| compound | symmetry | system | theory | remark | result |
|---|---|---|---|---|---|
| amorphous-phase InGaZnO4 | - | O atom (bonded to 1 In, 1 Ga and 2 Zn; 3.76 Å from the defect) at an O vacancy holding two H (charge +2; as one H on metal and a hydroxyl; the missing O was bonded to 2 In, 1 Ga and 1 Zn; nearest metals In at 2.0 Å, Zn at 2.1 Å, Ga at 2.3 Å, In at 2.8 Å and Zn at 3.2 Å) | HSE06 on r2SCAN geometries | such values missed their lab check; a learned potential made the glass | ¹⁷O quadrupole coupling constant (C_Q) -3.04 MHz |
| low-k organosilicate glass (SiCOH) with a 1:3 CH3:Si ratio (Si30C10O55H30 supercell) | - | reaction Si-O + H2 → Si-H + H-O of one molecule with one Si-O bond, at one 1.63 Å bond in a bridge with Si–O–Si angle 145°, chosen for an energetically low product, nearest neighbours 3 O and 1 C for the attacked Si and 2 Si for the leaving O | r2SCAN on r2SCAN+rVV10 geometries | barely checked against measurements; the glass is a bond-switching model; probably about 0.2 eV too low, to judge by coupled cluster on molecules | transition state energy ETS (referenced to the free gas and pristine glass) 2.64 eV; barrier to reaction from the molecule's energetically most favourable state beside the bond 2.61 eV |
| rutile-based superlattice of TiO2 and SiO2 layered parallel to the (100) plane | - | 1 and 1 cation planes in turn, stress-free, space group Cmmm, the ideal rutile cell's axes, single domain at 0 K and fixed strain | PBEsol | the same calculation in r2SCAN+rVV10 missed its lab check; undoped rutile TiO2 comes out much too soft | out-of-plane dielectric constant between fields of ±1 MV/cm 27.3; induced dipole moment per unit volume perpendicular to the layers at 1 MV/cm 2.33 μC cm⁻²; capacitive energy density with an electric field of 1 MV/cm across the layers 1.16 J/cm³ |
| gaseous MoMe3 | - | name: trimethylmolybdenum | CCSD(T)//ωB97X-D3(BJ) | not checked against measurements | IE_v 7.72 eV; adiabatic ionisation energy 7.50 eV; vertical electron affinity EA_v 0.26 eV |
| 4H-SiC | - | C-site Ga (Ga_C), 4H polytype, -1 charge state at the carbon h site | HSE06 (partly with r2SCAN force constants) + T-matrix | not checked against measurements; the defect's scattering is probably a little low; a weak resonance can come from the cell's size | resonance frequency for phonon scattering 5.0 THz |
| MoF6(ads) → MoF5(ads) + F(ads) on Mo(110) at a Zn precoverage of 14.3 nm⁻² | - | surface cell area 1.12 nm² | optB88-vdW//rev-vdW-DF2 | the same calculation in rev-vdW-DF2 missed its lab check on clean surfaces' barriers; DFT didn't follow the whole path | activation energy from the adsorbed reactant 0.80 eV; apparent activation energy relative to the gas-phase reactant -1.02 eV |
| the gas-phase reaction NiCl2(OH2) → NiCl2 + H2O | - | - | PBE0-D3(BJ) | this method missed its lab check | bond dissociation enthalpy (BDE) at 298 K 74.3 kJ/mol; ΔS_rxn at 298 K and 1 bar 112 J/(mol K) |
| monoclinic (P21/c) HfO2 with Ba on 6.25% of the cation sites and Mo on 6.25% of the cation sites | - | stress-free, one quasi-random Hf28Ba2Mo2O64 cell | r²SCAN | not checked against measurements | smallest pseudocubic lattice constant 5.158 Å; second-longest pseudocubic lattice parameter 5.190 Å; longest edge of the pseudocubic cell 5.433 Å |
| the gas-phase dissociative ionization e⁻ + Mo(C6H6)(CO) → Mo(CO)⁺ + C6H6 + 2 e⁻ | - | - | PBE0-D3(BJ)//ωB97X-D3(BJ) | not checked against measurements | thermodynamic energy threshold E_thr at 0 K 9.01 eV |
| SiOₓ (amorphous, x = 1.5, cell formula Si44O66) | - | reaction Si-Si + H2O → Si-OH + H-Si of one molecule with one Si-Si bond, scission of a representative 2.33 Å Si–Si bond, attacked end attached to 3 O and 1 Si, leaving end to 1 O and 3 Si at 104°, 108° and 114° relative to the scissile bond | r2SCAN on r2SCAN+rVV10 geometries | not checked against measurements; the glass is a bond-switching model | pre-reactive complex energy relative to the separated reactants (free molecule and empty glass) -0.25 eV |
| gaseous GeCl(OH)3⁺ | - | doublet, cation of: chlorotrihydroxygermane | ωB97X-D3(BJ) | - | Hirshfeld partial charge on germanium 0.74 e; Hirshfeld partial charge on chlorine 0.18 e; lowest charge on any coordinated OH group from Hirshfeld population analysis -0.03 e; maximum OH ligand charge (Hirshfeld) 0.14 e; Hirshfeld spin population on the Ge atom 0.01; Hirshfeld spin population on the Cl atom 0.49 |
| amorphous HfO2 with 6.7×10¹⁴ OH/cm² | - | reaction [C4H12NSi]* + Ru(tmm)(CO)3 → [C4H12NSi]Ru(tmm)(CO)2* + CO (Ru(tmm)(CO)3 = tricarbonyl(trimethylenemethane)ruthenium) at a full inhibitor layer of bis(dimethylamino)dimethylsilane (bound by SiMe2(NMe2)2 + H* → SiC4H12N* + C2H7N; 1.7 per nm²), less one molecule per cell,, 1.19 nm² periodic slab, gas held at 10 Pa | transition-state theory on ωB97M-V//r2SCAN+rVV10 | not checked against measurements; an unconfirmed saddle; one patch of a glass that a learned potential made; with estimated vibrations | log10 k_fwd (k_fwd in s⁻¹, adsorbed reactant) at 250 °C -10.8 |
| rock-salt ZrN | Fm-3m | As migration by the vacancy mechanism, path: the lowest for long-range travel, on N's site, paired with a vacancy of N | PBEsol | not checked against measurements | barrier height for migration 3.57 eV |
| amorphous multicomponent oxide with In, Ga and Zn cations in a mole ratio of 2:2:1 | - | H atom (of a hydroxyl; nearest O at 0.969 and 2.14 Å; its O has In at 2.12 Å (which has 6 O), In at 2.25 Å (4 O), In at 2.43 Å (6 O)) at interstitial H (charge -1; as a hydroxyl; nearest metals Ga at 2.7 Å, In at 2.7 Å, In at 2.8 Å, In at 2.9 Å and In at 3.1 Å) | HSE06 on r2SCAN geometries | such values missed their lab check, which had only other elements; a learned potential made the glass; metals trap two of the electrons, and in HSE06 such forms are almost never as stable as charge +1 | ²H quadrupole coupling C_Q (eQV_zz/h) 0.281 MHz; electric-field-gradient (EFG) asymmetry η 0.03 |
| amorphous Al2O3 with 7.2×10¹⁴ OH/cm² | - | reaction MoCl5 → MoCl4* + Cl* (with one of the surface's O pulled off it and onto the Mo in the product's settled form, so that the unit has no bond to the surface), 1.11 nm² supercell | r2SCAN+rVV10 | not checked against measurements; one patch of a glass that a learned potential made; other bonds change too; the slab has a lower form | reaction energy to the adsorbed products relative to the separated reactants (annealed surface) -3.04 eV |
| Ge-doped m-Hf0.5Zr0.5O2 (P21/c), 6.25 cat% Ge | - | on a (001) polar-phase template at 0% epitaxial strain, in its own energetically favored orientation, one Hf15Zr15Ge2O64 quasirandom configuration | r²SCAN | not checked against measurements | smallest pseudocubic lattice constant 5.028 Å; second-longest pseudocubic lattice parameter 5.281 Å; longest edge of the pseudocubic cell 5.302 Å |